ordered SrAl0.5In0.5Bi2 (space group Pmma), (2+2) SL
functional: HSE06 hybrid DFT
ΔHf: -0.39 eV atom⁻¹

Mo2Ag2CuAl3 (space group P4mm)
functional: r2SCAN meta-GGA
ΔHf: 0.10 eV atom⁻¹

VPd2Pt2 (space group P4/n), (2+2) SL
functional: DFT (PBEsol)
ΔHf: -0.31 eV atom⁻¹

YLuAg2Te4 (space group P-3m1), 1 + 1 superlattice
functional: optB88-vdW
remark: doubtful: it includes the strain energy of another functional's geometry
ΔHf: -0.90 eV atom⁻¹

ordered HfTa0.5Nb0.5Si (space group Pma2), (1+1) SL
functional: r2SCAN meta-GGA
ΔHf: -0.70 eV atom⁻¹

Sr3Pb3Sn2O2 (space group R-3m), (1+1) SL
functional: SevenNet-0 (machine-learned potential)
ΔHf: -1.02 eV atom⁻¹

delafossite AgAlO2 (space group R-3m)
functional: optB86b-vdW
remark: doubtful: it includes the strain energy of another functional's geometry
ΔHf: -2.18 eV atom⁻¹

Heusler Fe2TiSi
functional: RPA@r2SCAN
ΔHf: -0.58 eV atom⁻¹

Pd6CuAuIn2 (space group P-1), (2+2) SL
functional: r2SCAN meta-GGA
ΔHf: -0.39 eV atom⁻¹

SrCaPd2Ga (space group C2), 1 + 1 superlattice
functional: r2SCAN meta-GGA
ΔHf: -0.75 eV atom⁻¹

WV4Al (space group F-43m)
functional: rMS-RPBEl
remark: doubtful: it includes the strain energy of another functional's geometry
ΔHf: 0.03 eV atom⁻¹

Ba2SrBi2 (space group P-3m1)
functional: PET-OMat-S (machine-learned potential)
ΔHf: -0.86 eV atom⁻¹

CuInSeS (space group Pmm2), (3+3) SL
functional: DFT (PBEsol)
ΔHf: -0.45 eV atom⁻¹

LaYScGaC (space group Pmm2), (2+2) SL
functional: DFT (PBEsol)
ΔHf: -0.44 eV atom⁻¹

MgSnSi2O6, sheet
functional: MS1
remark: doubtful: it includes the strain energy of another functional's geometry
ΔHf: -2.38 eV atom⁻¹

NiSnSb2 (space group P3m1)
functional: WC
remark: doubtful: it includes the strain energy of another functional's geometry
ΔHf: 0.14 eV atom⁻¹

PuRh3B2 (space group P6/mmm)
functional: r2SCAN meta-GGA
remark: doubtful: it includes the strain energy of another functional's geometry
ΔHf: -0.71 eV atom⁻¹

CaYS2 (space group P4/mmm)
functional: RPA@r2SCAN
ΔHf: -2.37 eV atom⁻¹

NbS2H (space group R3m)
functional: DFT-LDA
ΔHf: -1.09 eV atom⁻¹

LaYTa2O8 (space group P2), (1+1) SL
functional: BLYP
remark: doubtful: it includes the strain energy of another functional's geometry
ΔHf: -3.54 eV atom⁻¹

HfNi2Si2 (space group I4/mmm)
functional: r2SCAN meta-GGA
ΔHf: -0.78 eV atom⁻¹

ScTiAu2 (space group Pmm2), (1+1) SL
functional: AM05
ΔHf: -0.56 eV atom⁻¹

Hf2Ta2InGa (space group P2/m), 1 + 1 superlattice
functional: DFT (PBEsol)
ΔHf: -0.11 eV atom⁻¹

Ca2Mg2TaNbN6 (space group P1), 2 + 2 superlattice
functional: r2SCAN meta-GGA
ΔHf: -1.32 eV atom⁻¹

WNi3 (space group P4/mmm)
functional: r2SCAN meta-GGA
remark: doubtful: the cells may be in different spin or electronic states, so their differences needn't come from the stated change
ΔHf: 0.11 eV atom⁻¹

ordered Ba0.5Ca0.5CuAs0.5Sb0.5 (space group Pmma), (1+1) SL
functional: DFT (PBEsol)
ΔHf: -0.70 eV atom⁻¹

Ta2Nb2Mn3Fe (space group Pmm2), (2+2) SL
functional: PET-OMat-S (machine-learned potential)
ΔHf: -0.18 eV atom⁻¹

Y4O (space group C2/c)
functional: DFT (PBEsol)
ΔHf: -1.16 eV atom⁻¹

ordered CaSn2Se1.5S1.5 (space group P2/c), (2+2) SL
functional: PET-MAD-S 1.6 (machine-learned potential)
ΔHf: -1.04 eV atom⁻¹

AlSe (space group Fm-3m)
functional: DFT (PBEsol)
ΔHf: -0.46 eV atom⁻¹

LaYRh2In4 (space group C2/m), (2+2) SL
functional: DFT (PBEsol)
ΔHf: -0.67 eV atom⁻¹

HfVTe4 (space group P-3m1), 2 + 2 superlattice
functional: r2SCAN+D3(BJ)
ΔHf: -0.68 eV atom⁻¹